crystal & symmetry & case & method & remark & result \\
\hline
Be$_{2}$MgS$_{3}$ & Cc & magnesium-on-beryllium antisite defect ($\mathrm{Mg_{Be}}$), Wyckoff position 4a (0.5, 0.24, 0.99) & r2SCAN with HSE06 band edges & - & unpaired electron number in the q = +1 state 1; unpaired electron number in the q = 0 state 0.00 \\
ZnSr$_{2}$O$_{3}$ & Pnma & substitutional vanadium on the zinc site & r2SCAN with HSE06 band edges & - & unpaired electron number in the q = +3 state 0.00; unpaired electron number in the q = +2 state 1; unpaired electron number in the q = +1 state 2; unpaired electron number in the q = 0 state 3 \\
BeK$_{4}$P$_{2}$ & R$\bar{3}$m & substitutional silicon on the phosphorus site ($\mathrm{Si_{P}}$) & r2SCAN+rVV10 with HSE06 band edges & - & unpaired electron number in the q = +1 state 2; unpaired electron number in the q = 0 state 1; unpaired electron number in the q = -1 state 0.00 \\
SnMg$_{6}$O$_{8}$ & Fm$\bar{3}$m & native magnesium interstitial ($\mathrm{Mg_{i}}$) & r2SCAN with HSE06 band edges & further charges may be stable; The perfect crystal gains by a distortion that a defect or a carrier set off in another calculation, so it is probably unstable at 0 K, and these numbers are for the undistorted form & unpaired electron number in the q = +2 state 0.00; unpaired electron number in the q = +1 state 1 \\
Sr2MgMoO6 & I4/m & Sr vacancy & r2SCAN with HSE06 band edges & - & unpaired electron number in the q = +2 state 0.00; unpaired electron number in the q = +1 state 1; unpaired electron number in the q = 0 state 0.00; unpaired electron number in the q = -1 state 1; unpaired electron number in the q = -2 state 0.00 \\
LaSb3O9 & Cmcm & Ni on Sb's site, site 8f at 0 0.38 0.59 & r2SCAN with HSE06 band edges & further charges may be stable & unpaired electron number in the q = +1 state 2; unpaired electron number in the q = 0 state 1; unpaired electron number in the q = -1 state 0.00; unpaired electron number in the q = -2 state 1; unpaired electron number in the q = -3 state 2 \\
orthorhombic germanium(IV) sulfide & Fdd2 & native sulfur interstitial ($\mathrm{S_{i}}$) & r2SCAN+rVV10 with HSE06 band edges & further charges may be stable; From another starting structure this defect rearranged the whole cell, so a lower form exists, its energies are upper limits, and its levels may be wrong & unpaired electron number in the q = +2 state 0.00; unpaired electron number in the q = +1 state 1; unpaired electron number in the q = 0 state 0.00 \\
barium tantalum fluoride (BaTaF7) & Pa-3, cubic & F_i & r2SCAN with HSE06 band edges & - & unpaired electron number in the q = +1 state 0.00; unpaired electron number in the q = 0 state 1; unpaired electron number in the q = -1 state 0.00 \\
delafossite CuYO$_{2}$ & R$\bar{3}$m & hydrogen at an interstitial site ($\mathrm{H_{i}}$) & r2SCAN with HSE06 band edges & - & unpaired electron number in the q = +1 state 0.00; unpaired electron number in the q = 0 state 1; unpaired electron number in the q = -1 state 0.00 \\
C$_{6}$H$_{7}$N$_{3}$O$_{3}$ & P2$_{1}$2$_{1}$2$_{1}$ & nitrogen vacancy defect ($\mathrm{Vac_{N}}$), Wyckoff position 4a (0.19, 0.93, 0.87) & r2SCAN+rVV10 with HSE06 band edges & Its formation energy is below zero at every Fermi level, so either the crystal takes up this defect in bulk, or a competing phase that would limit it isn't listed & unpaired electron number in the q = +1 state 0.00; unpaired electron number in the q = 0 state 1; unpaired electron number in the q = -1 state 0.00 \\
alpha-magnesium pyrovanadate & P2$_{1}$/c & substitutional nitrogen on the oxygen site ($\mathrm{N_{O}}$), 4e site (0.17, 0.13, 0.96) & r2SCAN with HSE06 band edges & further charges may be stable & unpaired electron number in the q = +3 state 0.00; unpaired electron number in the q = +2 state 1; unpaired electron number in the q = 0 state 1; unpaired electron number in the q = -1 state 0.00 \\
LaPS$_{4}$ & I4$_{1}$/acd & substitutional calcium on the lanthanum site ($\mathrm{Ca_{La}}$), Wyckoff position 8a (0, 0.25, 0.38) & r2SCAN+rVV10 with HSE06 band edges & - & unpaired electron number in the q = +1 state 0.00; unpaired electron number in the q = 0 state 1; unpaired electron number in the q = -1 state 0.00 \\
orthorhombic silver(I) sulfate & Fddd & substitutional nitrogen on the oxygen site ($\mathrm{N_{O}}$) & r2SCAN with HSE06 band edges & - & unpaired electron number in the q = +1 state 2; unpaired electron number in the q = 0 state 1; unpaired electron number in the q = -1 state 0.00 \\
B-type Sc2O3 & C2/m & Mn on Sc's site, site 4i at 0.47 0 0.18 & r2SCAN with HSE06 band edges & further charges may be stable & unpaired electron number in the q = +1 state 3; unpaired electron number in the q = 0 state 4; unpaired electron number in the q = -1 state 5 \\
russellite BWO & - & substitutional nitrogen on the oxygen site ($\mathrm{N_{O}}$), Wyckoff position 4a (0.23, 0.27, 0.85) & r2SCAN with HSE06 band edges & further charges may be stable & unpaired electron number in the q = +3 state 0.00; unpaired electron number in the q = +2 state 1; unpaired electron number in the q = -1 state 0.00 \\
Li$_{2}$B$_{6}$O$_{9}$F$_{2}$ & Cc & fluorine vacancy defect ($\mathrm{Vac_{F}}$), Wyckoff position 4a (0.27, 0.36, 0.15) & r2SCAN with HSE06 band edges & further charges may be stable & unpaired electron number in the q = +1 state 0.00; unpaired electron number in the q = 0 state 1; unpaired electron number in the q = -1 state 0.00 \\